Calculated properties

When C on O's site next to Sc on Hf's site in monoclinic HfO2 in P21/c (charge +2, spin 1/2, on the O site with 3 Hf at a mean 2.08 Å, about C1 symmetry, nucleus: O with 1 C at 1.37 Å, 1 Hf at 2.17 Å and 1 Sc at 2.24 Å, 1.37 Å from the atom with the most spin) is calculated with r²SCAN on HSE06 geometries (remark: in a test radical the isotropic part was over 25% off the all-electron value), the ¹⁷O A_iso is -23.4 MHz and the anisotropic ¹⁷O hyperfine coupling constant b (A∥ = a + 2b) is -20.6 MHz.

When F⁻-induced Sc–N bond scission in the ScN model cluster Sc(OH)F(H₂O)-NHSc(OH)₂(H₂O) in water (extra explicit waters: 3, etchant: 1 M, path: new group binds to the metal first) is calculated with LC-ωPBE-D3(BJ)/SMD//B3LYP-D4 (remark: this method missed its lab check; the change with temperature is unreliable; the metal has fewer neighbors than in many solids, so may react far more easily than its film; the metal may hold too few waters; ωB97M-V's barriers on metals are below measured ones; forms with a further bridge, which can be much lower, were left out), the log10 of the per-bond transition state theory rate in s⁻¹ at 80 °C in 1 M etchant is 5.7.

When intact adsorbed HfCp(NMe2)3 on Si(100)-(2×1), with one F on each dimer atom (coverage 0.85 per nm²) is calculated with r²SCAN on r²SCAN+rVV10 geometries (remark: partly dissociated, with a bond stretched by over 18%; at best metastable, as a reacted form is lower), the vacuum level with the adsorbate relative to that of the adsorbate-free surface is -1.51 eV.

When an N atom (in H3N2; bonded to H and N, and to Ti of the surface; accepting an H bond from O) of the adsorbed product of the step N2H4 → NHNH2* + H* (N2H4 dissociates at a bond to H) on bare rutile TiO2(110) (coverage 0.87 per nm²) is calculated with PBEsol ΔSCF on r²SCAN+rVV10 geometries (remark: the product may have lower forms), the N 1s binding energy (referenced to the vacuum level of the adsorbate-free surface, calibrated to one measured line) is 404.36 eV.

We ran PBEsol ΔSCF on r²SCAN+rVV10 geometries on an O atom (in C5H9O2; bonded to H and C; donating an H bond to O) of reacted acetylacetone (enol) (turned into C5H9O2 (with H from the slab, on Si)) on α-cristobalite SiO2(101) with 4.9 Si-H per nm² (coverage 0.61 per nm²) (remark: its lab check passed, but had no case like this; other products may be lower) and found that its O 1s binding energy (referenced to the vacuum level of the adsorbate-free surface, calibrated to one measured line) is 538.06 eV and its O 1s BE shift from the substrate signal is 0.35 eV.

We ran DFT-PBEsol on adsorbed atomic Cl on the (110) surface of nickel monoaluminide in Pm3̄m (unreconstructed vicinal (5 4 1̄) surface, step along [11̄1], 10.5 Å terraces, one Cl per 9.9 Å of step, Cl at mid-terrace bonded to 1 terrace Ni and 2 terrace Al) (remark: not checked against measurements) and found that its E − E(most stable terrace site) is 0.05 eV.

When the Be_Ga–Ti_Ga complex in monoclinic gallia (most favourable atomic arrangement for each defect charge) is calculated with DFT-r2SCAN (remark: not checked against measurements), the relaxation volume in charge state 0 is -6.4 Å^3, the biaxial strain coefficient of the formation energy, (001) plane, tensile strain positive, charge state q = 0 is 114 meV/% and the strain derivative of the defect formation energy under uniaxial tension along [100], charge state 0 is 16 meV/%.

We ran DFT-r2SCAN on SiGe (F-43m) with Cd on 3.12% of the Ge sites (7.3×10²⁰ cm⁻³) (ordered alloy, periodic array of neutral dopants, at the undoped r2SCAN lattice, site symmetry -43m) (remark: not checked against measurements) and found that its average distance from Cd to its nearest neighbors is 2.500 Å, its displacement Δr of Cd relative to the host lattice site is 0.00 Å and its avg. NN bond length of the replaced host atom (undoped) is 2.402 Å.

When the band of the antisymmetric N-C stretch of CH3 bonded to N (3 modes per cell) at the reacting site after the step O-H* + Hf(NMe2)4 → O-Hf(NMe2)3* + HNMe2 on β-Si₃N₄(0001) with 6.0 OH/nm² and 6.0 NH/nm² (1.5 nm² per periodic cell) is calculated with r²SCAN+rVV10 (remark: such values missed their lab check in r2SCAN+rVV10; the product may have lower forms), the intensity-weighted ⟨ν̃_harm⟩ is 1178 cm-1.

We ran r²SCAN ΔSCF on r²SCAN+rVV10 geometries on a Si atom (in Cl2Si; bonded to 2 Cl, and to N and Ti of the surface) of the adsorbed product of the step SiCl3* → SiCl2* + Cl* (earlier: Si2Cl6 dissociates at its bond to SiCl3; SiCl3 = trichlorosilyl) on clean (100)-oriented TiN surface (0.86 nm⁻² coverage) (remark: not checked against measurements; the program warned about the relaxation's electronic state; the product may have lower forms) and found that its Si 2p3/2 binding energy shift with respect to Si bound to 3 Cl and another Si in gaseous Si₂Cl₆ (adsorbate-free surface's work function added) is -5.34 eV, its initial-state component of the Si 2p3/2 binding-energy shift with respect to Si bonded to 3 Cl and another Si in the free Si₂Cl₆ molecule (vacuum-referenced by adding the adsorbate-free surface's work function) is -2.78 eV and its final-state part of ΔBE(Si 2p3/2) vs. Si bonded to 3 Cl and Si in Si₂Cl₆(g) (work function Φ of the adsorbate-free surface added) is -2.56 eV.

When a Ga atom (with a share of the trapped electrons; neighbours O at 1.91, 1.92 and 1.98 Å; nearest metal Ga at 2.60 Å; 1.38 Å from the defect) at an O vacancy (charge 0; the missing O was bonded to 3 Ga; nearest metals Ga at 1.4 Å, Ga at 1.6 Å, Ga at 2.0 Å, Ga at 2.8 Å and Zn at 3.1 Å) in amorphous gallium zinc oxide with an atomic Ga:Zn ratio of 5:1 is calculated with DFT-r2SCAN (remark: not checked against measurements; a learned potential made the glass; with the core hole its sign may differ), the initial-state contribution to the Ga 1s binding energy shift from the average over Ga atoms in the defect-free film is -0.06 eV and the ΔE_B(Ga 1s, initial state) with respect to the same site in the defect-free cell is -0.03 eV.

When an H atom (neighbours Zn at 1.66 Å (which has 3 O), Ga at 1.72 Å (5 O); nearest O at 2.53 and 2.60 Å) at interstitial H (charge -1; as H on metal; nearest metals Zn at 1.7 Å, Ga at 1.7 Å, Zn at 2.7 Å, Zn at 3.0 Å and Zn at 3.1 Å) in amorphous Ga-Zn oxide (Ga:Zn = 1:2) is calculated with LAK on r²SCAN geometries (remark: such values missed their lab check, which had only other elements; a learned potential made the glass; usually not the lowest form at this charge), the C_Q(²H) is 0.076 MHz and the asymmetry parameter of the nuclear quadrupole interaction is 0.22.